Relaxed structures from a DFT study of F on C's site at the C core of the 90° Shockley partial in SiC (F-43m)

They can include metastable forms and reference structures, such as a clean host or a free molecule. Learned potentials proposed many of the starting structures, and made any amorphous part.

The defect in the dipole's cell (C287FSi288, charge -1), relaxed in r2SCAN:
576
Lattice="15.0888 -15.1411 0.0158 16.9147 15.1411 -0.0209 0 0 12.3218" pbc="T T T"
C 15.704 -12.927 0.024
Si 17.455 -12.286 0.02
C 12.051 -10.413 0.023
C 17.389 -10.402 0.011
Si 13.834 -9.774 0.018
C 8.443 -7.884 0.024
C 13.819 -7.883 0.011
Si 15.604 -7.252 0.006
Si 10.241 -7.238 0.01
Si 6.602 -4.697 0.016
C 27.798 -2.872 0.035
C 6.524 -2.805 0.012
Si 24.406 -2.524 0.039
Si 2.87 -2.197 0.021
C 2.609 -0.309 0.043
C 14.307 -0.314 -0.003
C 29.286 -0.326 0.02
Si 0.804 0.323 0.022
Si 6.052 0.358 0.022
C 27.254 2.18 0.033
Si 29.041 2.835 0.016
C 18.16 4.735 -0.006
C 23.565 4.658 0.028
C 12.868 4.767 -0.003
Si 25.356 5.333 0.018
Si 14.632 5.378 -0.005
Si 19.954 5.352 0
C 14.633 7.261 0.001
C 19.969 7.252 0.002
Si 11.096 7.853 0.007
Si 16.399 7.889 -0.002
Si 21.758 7.884 0.01
C 11.063 9.728 0.026
C 16.356 9.779 0
C 21.731 9.787 0.001
Si 12.806 10.381 0.013
Si 18.124 10.409 -0.001
C 18.022 12.299 -0.002
Si 14.44 12.925 0.008
Si 27.446 0.288 0.055
Si 10.921 0.495 0.134
Si 23.546 2.728 0.063
Si 8.822 0.501 1.164
C 20.028 -10.37 1.53
C 16.487 -7.886 1.546
C 21.77 -7.885 1.529
Si 18.255 -7.251 1.539
Si 23.538 -7.298 1.539
C 12.966 -5.351 1.548
C 18.287 -5.371 1.536
C 23.525 -5.443 1.54
Si 20.056 -4.757 1.536
Si 9.369 -4.661 1.513
Si 14.772 -4.726 1.542
C 20.159 -2.871 1.524
C 14.884 -2.837 1.541
C 9.41 -2.735 1.45
Si 21.936 -2.283 1.54
Si 11.343 -2.151 1.523
Si 16.7 -2.203 1.53
C 22.356 -0.404 1.475
C 16.96 -0.317 1.515
Si 18.789 0.311 1.481
Si 30.164 0.319 1.547
C 3.259 2.227 1.541
C 13.655 2.222 1.533
C 18.977 2.2 1.517
C 8.452 2.316 1.464
Si 20.805 2.798 1.523
Si 4.982 2.901 1.52
Si 10.205 2.944 1.52
Si 15.434 2.851 1.531
C 15.499 4.741 1.534
C 20.857 4.705 1.536
C 10.22 4.796 1.53
Si 6.695 5.398 1.503
Si 11.99 5.383 1.535
Si 17.279 5.368 1.534
C 22.671 7.245 1.549
C 11.983 7.252 1.543
C 17.291 7.262 1.538
Si 13.744 7.88 1.539
Si 19.072 7.89 1.54
C 13.701 9.763 1.544
C 19.038 9.788 1.54
Si 15.455 10.402 1.54
Si 20.82 10.428 1.54
C 15.355 12.289 1.537
Si 17.099 12.933 1.536
C 16.878 14.824 1.534
C 13.049 -12.929 1.57
Si 14.813 -12.291 1.565
C 14.736 -10.405 1.557
Si 11.138 -9.791 1.566
Si 16.504 -9.769 1.552
C 11.131 -7.881 1.554
Si 7.546 -7.231 1.564
Si 12.93 -7.247 1.553
C 7.549 -5.299 1.552
Si 25.265 -4.814 1.589
C 25.198 -2.902 1.635
C 3.821 -2.814 1.563
Si 26.912 -2.228 1.59
Si 5.61 -2.146 1.574
C 26.574 -0.383 1.596
C 5.334 -0.259 1.618
C 11.765 -0.297 1.586
Si 3.479 0.342 1.573
Si 13.512 0.328 1.553
C 24.441 2.078 1.64
Si 26.3 2.754 1.585
C 26.254 4.678 1.557
Si 22.662 5.321 1.564
Si 24.168 0.225 2.049
C 9.098 -0.277 2.893
Si 8.605 -2.106 3.023
C 19.597 -0.338 3.027
Si 21.408 0.261 2.981
Si 7.581 2.944 3.013
C 7.58 4.8 3.038
C 15.713 -12.926 3.104
Si 17.464 -12.286 3.101
C 12.058 -10.409 3.104
C 17.393 -10.403 3.091
Si 13.839 -9.772 3.097
Si 19.147 -9.761 3.081
C 8.444 -7.88 3.104
C 13.824 -7.883 3.09
C 19.127 -7.889 3.079
Si 15.606 -7.251 3.086
Si 20.889 -7.276 3.072
Si 10.239 -7.224 3.091
C 15.644 -5.365 3.081
C 20.897 -5.417 3.074
C 10.257 -5.301 3.075
Si 22.658 -4.85 3.083
Si 12.082 -4.701 3.087
Si 17.428 -4.731 3.075
Si 6.653 -4.638 3.098
C 22.674 -3.022 3.08
C 27.825 -2.883 3.1
C 12.167 -2.805 3.093
C 17.541 -2.847 3.068
C 6.643 -2.671 3.097
Si 2.864 -2.199 3.097
Si 14.03 -2.189 3.082
Si 19.329 -2.223 3.06
C 2.62 -0.308 3.097
C 14.31 -0.309 3.101
C 29.329 -0.323 3.077
Si 0.821 0.324 3.088
Si 10.876 0.347 3.087
Si 16.116 0.322 3.071
Si 27.49 0.295 3.067
C 11.02 2.239 3.055
C 16.295 2.214 3.066
C 21.685 2.151 3.079
C 27.269 2.189 3.108
C 5.823 2.349 3.071
Si 18.095 2.842 3.059
Si 29.047 2.84 3.09
Si 12.797 2.854 3.068
C 12.849 4.74 3.073
C 18.165 4.737 3.069
C 23.561 4.671 3.122
Si 25.359 5.337 3.098
Si 9.343 5.398 3.065
Si 14.622 5.366 3.073
Si 19.961 5.356 3.075
C 9.334 7.255 3.07
C 14.626 7.252 3.076
C 19.978 7.264 3.078
Si 11.098 7.861 3.081
Si 16.395 7.884 3.077
Si 21.773 7.902 3.084
C 11.072 9.732 3.096
C 16.354 9.775 3.078
C 21.762 9.827 3.079
Si 12.817 10.379 3.085
Si 18.121 10.407 3.078
C 18.019 12.298 3.075
Si 14.457 12.928 3.075
Si 6.015 0.497 3.22
Si 23.545 2.747 3.181
Si 24.339 -2.335 3.264
C 23.861 -0.516 3.822
Si 8.111 0.506 4.251
C 22.316 -0.5 4.406
C 8.44 2.318 4.548
Si 14.814 -12.294 4.647
C 14.736 -10.406 4.639
C 20.028 -10.366 4.63
Si 11.153 -9.77 4.643
Si 16.504 -9.77 4.632
C 11.139 -7.869 4.631
C 16.486 -7.887 4.626
C 21.774 -7.882 4.613
Si 18.253 -7.253 4.62
Si 23.542 -7.287 4.627
Si 7.545 -7.228 4.643
Si 12.934 -7.243 4.628
C 12.969 -5.351 4.622
C 18.282 -5.376 4.617
C 23.541 -5.431 4.63
C 7.549 -5.3 4.638
Si 20.051 -4.765 4.612
Si 9.366 -4.662 4.626
Si 14.773 -4.727 4.621
C 20.132 -2.892 4.607
C 3.803 -2.832 4.632
C 14.887 -2.842 4.616
C 9.403 -2.734 4.621
Si 21.894 -2.328 4.601
Si 26.965 -2.261 4.644
Si 11.301 -2.153 4.65
Si 16.698 -2.202 4.605
Si 5.575 -2.147 4.634
C 26.771 -0.371 4.61
C 16.955 -0.317 4.601
Si 13.449 0.34 4.636
Si 18.755 0.315 4.575
Si 30.183 0.317 4.617
C 3.252 2.227 4.631
C 13.644 2.224 4.611
C 18.961 2.206 4.599
Si 15.431 2.846 4.606
Si 20.781 2.82 4.601
Si 4.979 2.907 4.624
Si 10.2 2.898 4.593
C 15.497 4.739 4.612
C 20.847 4.72 4.617
C 26.283 4.722 4.637
C 10.216 4.767 4.6
Si 22.65 5.338 4.643
Si 6.697 5.397 4.59
Si 11.984 5.372 4.613
Si 17.279 5.365 4.611
C 11.981 7.246 4.618
C 17.289 7.259 4.616
C 22.667 7.257 4.629
Si 13.744 7.872 4.617
Si 19.07 7.885 4.619
C 13.706 9.751 4.619
C 19.034 9.781 4.618
Si 15.457 10.398 4.618
Si 20.814 10.42 4.618
C 15.362 12.288 4.616
Si 17.108 12.932 4.617
C 16.904 14.825 4.614
C 13.047 -12.932 4.652
Si 25.293 -4.824 4.667
C 25.283 -2.971 4.713
C 5.161 -0.284 4.688
C 11.584 -0.268 4.689
Si 3.417 0.333 4.657
C 24.573 2.143 4.744
Si 26.351 2.824 4.661
Si 25.032 0.268 4.998
C 7.824 -0.285 5.964
Si 21.48 0.265 6.018
C 17.53 -2.845 6.149
Si 19.321 -2.218 6.132
Si 8.323 -2.139 6.097
C 19.624 -0.337 6.08
Si 16.105 0.324 6.136
Si 27.581 0.269 6.137
C 16.287 2.214 6.147
C 21.689 2.163 6.12
C 5.874 2.254 6.148
C 11.077 2.343 6.148
Si 18.086 2.841 6.141
Si 7.59 2.929 6.101
C 7.578 4.786 6.123
Si 9.345 5.381 6.139
C 9.338 7.237 6.145
C 15.71 -12.926 6.189
Si 17.459 -12.284 6.183
C 12.054 -10.412 6.184
C 17.393 -10.398 6.173
Si 13.836 -9.773 6.179
Si 19.146 -9.743 6.163
C 8.442 -7.878 6.185
C 13.82 -7.882 6.171
C 19.132 -7.872 6.159
Si 15.604 -7.251 6.166
Si 20.899 -7.257 6.154
Si 10.24 -7.236 6.171
C 15.639 -5.365 6.162
C 20.92 -5.384 6.155
C 10.27 -5.327 6.155
Si 22.69 -4.792 6.165
Si 6.601 -4.695 6.177
Si 12.091 -4.712 6.162
Si 17.422 -4.732 6.156
C 22.751 -2.906 6.162
C 27.843 -2.915 6.178
C 6.524 -2.804 6.173
C 12.197 -2.824 6.158
Si 2.872 -2.198 6.183
Si 14.035 -2.198 6.156
C 2.617 -0.31 6.209
C 14.304 -0.314 6.154
C 29.371 -0.336 6.165
Si 0.818 0.322 6.191
Si 6.051 0.358 6.184
C 27.271 2.162 6.195
Si 23.537 2.768 6.211
Si 29.048 2.837 6.178
Si 12.831 2.896 6.151
C 18.159 4.736 6.152
C 23.551 4.688 6.186
C 12.868 4.767 6.154
Si 25.351 5.341 6.174
Si 14.632 5.377 6.155
Si 19.953 5.355 6.157
C 14.633 7.26 6.159
C 19.968 7.254 6.162
Si 11.101 7.846 6.164
Si 16.4 7.888 6.158
Si 21.757 7.886 6.168
C 11.079 9.71 6.186
C 16.357 9.777 6.16
C 21.73 9.789 6.161
Si 12.823 10.356 6.163
Si 18.125 10.408 6.16
C 18.025 12.298 6.16
Si 14.47 12.91 6.161
Si 24.518 -2.326 6.302
Si 10.923 0.494 6.295
C 25.07 -0.506 6.767
Si 8.823 0.499 7.325
C 26.584 -0.495 7.525
C 9.41 -2.735 7.612
C 22.136 -0.383 7.596
Si 18.755 0.313 7.64
C 8.452 2.314 7.625
C 13.051 -12.935 7.733
Si 14.814 -12.293 7.728
C 14.735 -10.407 7.719
C 20.028 -10.371 7.691
Si 11.129 -9.799 7.722
Si 16.503 -9.77 7.713
C 11.127 -7.886 7.714
C 16.485 -7.887 7.706
C 21.77 -7.888 7.69
Si 12.926 -7.25 7.713
Si 18.253 -7.251 7.699
Si 23.54 -7.304 7.697
Si 7.544 -7.229 7.725
C 23.535 -5.457 7.699
C 12.962 -5.354 7.708
C 18.282 -5.372 7.695
C 7.549 -5.297 7.714
Si 20.051 -4.755 7.691
Si 9.368 -4.661 7.674
Si 14.767 -4.728 7.702
C 20.134 -2.873 7.678
C 3.82 -2.815 7.727
C 14.876 -2.839 7.701
Si 21.899 -2.275 7.675
Si 26.96 -2.332 7.72
Si 11.343 -2.151 7.684
Si 16.688 -2.204 7.689
Si 5.609 -2.147 7.737
C 11.767 -0.298 7.748
C 16.939 -0.318 7.675
Si 3.479 0.341 7.74
Si 13.515 0.327 7.715
Si 30.173 0.315 7.709
C 3.259 2.226 7.705
C 13.656 2.222 7.694
C 18.965 2.201 7.677
Si 26.264 2.735 7.724
Si 15.435 2.849 7.692
Si 20.788 2.807 7.677
Si 4.982 2.9 7.682
Si 10.206 2.94 7.68
C 15.499 4.741 7.696
C 20.849 4.712 7.697
C 26.242 4.668 7.71
C 10.221 4.791 7.69
Si 22.652 5.333 7.724
Si 6.694 5.396 7.663
Si 11.992 5.376 7.695
Si 17.279 5.366 7.696
C 11.987 7.241 7.703
C 17.29 7.261 7.7
C 22.667 7.253 7.712
Si 13.746 7.872 7.702
Si 19.072 7.889 7.702
C 13.707 9.753 7.709
C 19.037 9.787 7.703
Si 15.458 10.395 7.704
Si 20.82 10.428 7.703
C 15.362 12.282 7.704
Si 17.104 12.93 7.702
C 16.883 14.821 7.705
Si 25.284 -4.856 7.756
C 25.263 -3.014 7.834
C 5.334 -0.259 7.782
C 24.37 2.108 7.799
Si 23.871 0.236 7.935
C 9.099 -0.278 9.055
Si 21.325 0.267 9.14
Si 19.144 -9.764 9.242
C 19.123 -7.893 9.239
Si 15.6 -7.255 9.246
Si 20.884 -7.282 9.23
C 15.637 -5.369 9.241
C 20.889 -5.425 9.229
C 10.256 -5.304 9.236
Si 22.65 -4.863 9.225
Si 12.08 -4.704 9.248
Si 17.42 -4.734 9.234
C 22.657 -3.037 9.207
C 17.526 -2.851 9.227
Si 14.029 -2.191 9.247
Si 19.305 -2.225 9.215
Si 8.605 -2.107 9.185
C 19.544 -0.337 9.198
C 29.261 -0.336 9.211
Si 10.877 0.346 9.249
Si 16.117 0.32 9.241
Si 27.404 0.268 9.165
C 11.021 2.238 9.216
C 16.295 2.212 9.232
C 21.656 2.153 9.24
C 27.237 2.163 9.247
C 5.823 2.347 9.233
Si 18.094 2.839 9.226
Si 29.032 2.825 9.242
Si 7.581 2.941 9.174
Si 12.798 2.852 9.23
C 12.849 4.737 9.236
C 18.165 4.735 9.234
C 7.578 4.795 9.198
Si 9.343 5.39 9.225
Si 14.622 5.364 9.237
Si 19.96 5.355 9.241
C 9.335 7.244 9.229
C 14.625 7.251 9.243
C 19.978 7.263 9.242
Si 11.104 7.835 9.247
Si 16.395 7.883 9.242
Si 21.772 7.901 9.249
C 16.352 9.774 9.245
C 21.761 9.826 9.243
Si 18.12 10.406 9.243
C 18.016 12.297 9.242
Si 14.454 12.916 9.238
C 15.71 -12.928 9.268
Si 17.462 -12.288 9.264
C 12.046 -10.422 9.262
C 17.39 -10.406 9.252
Si 13.831 -9.78 9.257
C 8.441 -7.885 9.263
C 13.817 -7.889 9.251
Si 10.236 -7.228 9.251
Si 6.653 -4.639 9.261
C 27.829 -2.897 9.277
C 12.166 -2.807 9.255
C 6.643 -2.672 9.259
Si 24.334 -2.375 9.337
Si 2.862 -2.2 9.262
C 2.614 -0.309 9.265
C 14.311 -0.31 9.268
Si 0.811 0.323 9.258
Si 23.506 2.765 9.314
C 23.547 4.679 9.287
Si 25.349 5.331 9.252
C 11.085 9.689 9.265
Si 12.818 10.358 9.254
Si 6.016 0.496 9.383
C 23.821 -0.545 9.697
Si 8.112 0.505 10.413
C 22.316 -0.518 10.501
Si 21.875 -2.345 10.718
C 8.441 2.317 10.709
Si 6.694 5.391 10.749
C 13.028 -12.936 10.808
Si 14.803 -12.3 10.805
C 14.729 -10.412 10.798
C 20.025 -10.369 10.791
Si 11.147 -9.778 10.802
Si 16.498 -9.775 10.792
C 11.135 -7.876 10.791
C 16.48 -7.891 10.786
C 21.768 -7.89 10.772
Si 18.247 -7.258 10.779
Si 23.537 -7.301 10.781
Si 7.545 -7.233 10.804
Si 12.932 -7.247 10.789
C 12.968 -5.354 10.783
C 18.274 -5.381 10.775
C 23.527 -5.445 10.78
C 7.549 -5.303 10.799
Si 25.285 -4.86 10.805
Si 20.041 -4.774 10.764
Si 9.366 -4.664 10.787
Si 14.772 -4.729 10.783
C 25.252 -2.994 10.832
C 20.118 -2.899 10.754
C 3.803 -2.833 10.794
C 14.888 -2.844 10.78
C 9.403 -2.736 10.783
Si 26.936 -2.271 10.803
Si 11.301 -2.154 10.812
Si 16.7 -2.204 10.773
Si 5.575 -2.148 10.796
C 26.68 -0.369 10.773
C 5.161 -0.285 10.849
C 16.961 -0.32 10.778
Si 3.417 0.333 10.819
Si 13.45 0.339 10.801
Si 18.764 0.311 10.76
Si 24.948 0.282 10.776
Si 30.115 0.314 10.781
C 3.252 2.226 10.792
C 13.644 2.224 10.775
C 18.962 2.203 10.771
Si 15.432 2.845 10.771
Si 20.781 2.813 10.773
Si 26.345 2.815 10.815
Si 4.978 2.905 10.784
Si 10.2 2.897 10.755
C 15.497 4.738 10.776
C 20.848 4.714 10.786
C 26.272 4.707 10.793
C 10.216 4.765 10.763
Si 22.65 5.332 10.811
Si 11.985 5.368 10.779
Si 17.279 5.364 10.775
C 11.982 7.239 10.789
C 17.289 7.258 10.78
C 22.667 7.252 10.796
Si 13.742 7.874 10.786
Si 19.07 7.884 10.782
C 13.7 9.758 10.795
C 19.034 9.78 10.781
Si 15.452 10.402 10.786
Si 20.814 10.419 10.781
C 15.348 12.294 10.787
Si 17.096 12.933 10.782
C 16.862 14.825 10.774
C 11.585 -0.269 10.852
C 24.549 2.107 10.877
C 7.825 -0.285 12.125
F 24.468 -0.724 12.2
Si 21.584 0.243 12.207
Si 19.141 -9.749 12.323
C 19.124 -7.88 12.319
Si 20.888 -7.272 12.313
C 15.641 -5.366 12.324
C 20.897 -5.405 12.311
C 10.271 -5.329 12.316
Si 22.655 -4.839 12.316
Si 12.092 -4.713 12.324
Si 17.425 -4.733 12.318
C 22.68 -2.964 12.298
C 12.198 -2.824 12.32
C 17.544 -2.846 12.313
Si 14.038 -2.198 12.319
Si 19.341 -2.222 12.299
Si 8.324 -2.139 12.258
C 19.689 -0.344 12.258
Si 16.109 0.324 12.305
C 21.712 2.143 12.289
C 16.289 2.214 12.312
C 5.874 2.254 12.309
C 11.076 2.344 12.31
Si 18.088 2.841 12.309
Si 7.59 2.929 12.262
Si 12.831 2.897 12.315
C 7.578 4.787 12.284
Si 9.344 5.383 12.301
C 9.334 7.241 12.307
